DFT results

According to HSE06 with spin–orbit coupling, p-type transport in ordered ZnSe0.8S0.2 in P3m1 has a highest power factor over relaxation time (with a coefficient of at least 100 microvolt per K, 300 K) of 2.0 ×10¹⁰ W/(m K² s) and a highest power factor over relaxation time (with a coefficient of at least 100 microvolt per K, 600 K) of 11 ×10¹⁰ W/(m K² s).
At the r2SCAN with HSE06 band edges level, antisite Ba on the Zn sublattice in BaZn2As2O8 in P21/c (Wyckoff site 4e at 0.43, 0.08, 0.72, growth conditions giving the lowest defect formation energy) (remark: further charges may be stable) shows a formation energy with Fermi level in mid gap of 1.65 eV.
According to DFT (r2SCAN), Cu6AuZn12 in R-3 has a quadrupole coupling size (Au) of 28.1 MHz and a highest NQR line (Au) of 14.0 MHz.
At the r2SCAN with spin–orbit coupling level, MnH2S2 in C2/m shows an orbital moments (spins along b, Mn) of 0.003 μB and an orbital moments (spins along [1 0 0.01], Mn) of 0.003 μB.
At the r2SCAN with spin–orbit coupling level, Mn2Si in P-62m shows a magnetic anisotropy constant of 0.065 MJ/m³, a magnetic anisotropy energy of 0.0079 meV per magnetic atom, a magnetic anisotropy field of 0.092 T, a magnetic hardness parameter of 0.16 and a bound on the energy product of 123 kJ/m³.
According to r2SCAN with spin–orbit coupling, conduction electrons in Ta2Ca4O9 in P-3c1 (remark: The electrons are so heavy that they may hop rather than move in bands, which the calculation assumes) has a highest power factor over relaxation time (300 K) of 8.5 ×10¹⁰ W/(m K² s), a highest power factor over relaxation time (600 K) of 9.9 ×10¹⁰ W/(m K² s) and a highest power factor over relaxation time (900 K) of 9.4 ×10¹⁰ W/(m K² s).
According to HSE06 with spin–orbit coupling, PtGeSe3 in C2/m has a undoped Seebeck coefficient with scattering by density of states (600 K) of -939 μV/K.
At the r2SCAN+rVV10 with HSE06 band edges level, the BiNbO4 (010)/Na3P (0001) interface (remark: this method missed its lab check) shows a conduction offset (film less substrate) of 0.80 eV.
According to HSE06 with spin–orbit coupling, holes in Pd2In2O7 in Fd-3m has a Seebeck coefficient at 300 K (doping 1e+18 per cm³) of 678 μV/K, a Seebeck coefficient at 300 K (doping 1e+19 per cm³) of 480 μV/K, a Seebeck coefficient at 300 K (doping 1e+20 per cm³) of 293 μV/K and a Seebeck coefficient at 300 K (doping 1e+21 per cm³) of 140 μV/K.
At the DFT (r2SCAN) level, the 193Ir Mössbauer spectrum of CaIr2Al3 in Cmcm shows a quadrupole splitting (Ir) of -4.73 mm/s, a field gradient Vzz (Ir) of -30.7 ×10²¹ V/m² and a field gradient's asymmetry (Ir) of 0.00.
At the r2SCAN+rVV10 level, ZnCuAgGeTe4 in I-4 shows a rms displacement at 298 K (Ge, c) of 0.105 Å, a rms displacement at 298 K (Ge, perpendicular to c) of 0.108 Å, a rms displacement at 298 K (Te, c) of 0.112 Å and a rms displacement at 298 K (Te, perpendicular to c) of 0.116 Å.
At the DFT (r2SCAN) level, Ni9BaP5 in P63/mmc shows a least unscreened plasma energy over polarisations of 1.64 eV, a lowest plasmon of 16.27 eV and a width of hyperbolic range of 0.00 eV.